Nb5IrGa2 in #139 by PBEsol → density of states within about 0.2 eV of the Fermi energy 0.971 states/eV per atom
VPd3 in #69, +1% biaxial strain in the (001) plane by MEAM (force field) → E(ε) − E(0) 1.051 meV per atom, mean in-plane stress σ_∥ (positive = tensile) 1.186 GPa
RbGaAsH in #186, on the lattice of RbAlAsH by r2SCAN → G_VRH 24.43 GPa, Hill Young's modulus E_H 59.53 GPa, elastic modulus C11 79.80 GPa, elastic modulus C12 26.24 GPa, elastic modulus C13 15.96 GPa
HgPb2Sn2Te5 in R3m by vdW-DF-C09 → atomic volume 32 Å3/atom
ordered Hg0.5Zn0.5Se in #8, +1.5% uniaxial strain along [11-20] by Stillinger-Weber (force field) → atomic volume 25 Å3/atom
KScSiSe2S2 in #4 by SCAN+rVV10 → hole conductivity effective mass (directional harmonic mean) 1.322 m_0
Y2HfIr3 in #123 by PBEsol (remark: without LO-TO splitting) → highest optical phonon frequency at Γ 210 1/cm
zirconium monoboride in #62 by PET-MAD-S 1.6 (machine-learned potential) → G_VRH 127.9 GPa, Hill Young's modulus E_H 296.3 GPa, Poisson's ratio (Hill) 0.158, polycrystalline longitudinal sound velocity 7.111 km s⁻¹, transverse acoustic velocity v_T in polycrystalline form 4.530 km s⁻¹, Debye temperature from elastic constants 621.2 K
Mn2Mo3Pt2Ni3 in #123, -1% biaxial strain in the (110) plane by PBEsol+DMFT → maximum PM-phase persistent d-shell moment 3.526 μB, largest equal-time local magnetic moment of any d shell 3.690 μB
PtPd3Co4 in I4/mmm by PBEsol → atomic volume 13 Å3/atom
Ni3Ag2In in #5 by r2SCAN → atomic volume 14 Å3/atom
W5MoN6 in #156, +1% biaxial strain in the (0001) plane by MACE-MPA-0 (machine-learned potential) → E(ε) − E(0) 2.523 meV per atom, mean in-plane stress σ_∥ (positive = tensile) 3.331 GPa